1. 4H-SiC, Cu replacing Si, 4H crystal, hexagonal (h) silicon lattice site, Q = -2, electron spin 1/2, roughly Cs defect geometry: DD-PBE0 on HSE06 geometries spin population summed over all C atoms 0.54 electrons, spin population summed over all Cu atoms 0.40 electrons, spin population summed over all Si atoms 0.06 electrons